crystal & space group & case & theory & result \\
\hline
hexagonal HfMoPb$_2$S$_4$ & #187 & +3% uniaxial strain along [1-100] & rev-vdW-DF2 & unit cell dimension a 3.453 Å; unit-cell edge length c 18.01 Å; mass density 7.428 g/cc; average distance from each atom to its closest neighbor 2.569 Å; distance from hafnium to the closest atom in its first coordination shell 2.534 Å; distance from hafnium to the furthest atom in its first coordination sphere 2.550 Å \\
InAlSb2 & Cm & -1% uniaxial strain along [010] & PBEsol & unit cell dimension a 22.27 Å; lattice constant b 4.048 Å; unit-cell edge length c 7.099 Å; mass density 6.335 g/cc; average distance from each atom to its closest neighbor 2.877 Å; distance from antimony to the closest atom in its first coordination shell 2.815 Å \\
orthorhombic InHgO & #67 & at 9 GPa & PBEsol & unit cell dimension a 6.720 Å; lattice constant b 9.594 Å; unit-cell edge length c 3.225 Å; mass density 10.59 g/cc; average distance from each atom to its closest neighbor 2.247 Å \\
monoclinic GeSiO$_2$S$_2$ & #5 & - & PBEsol & unit cell dimension a 7.666 Å; lattice constant b 7.957 Å; unit-cell edge length c 7.350 Å; mass density 2.916 g/cc; average distance from each atom to its closest neighbor 1.856 Å; lattice parameter β (conventional cell) 90.53 deg \\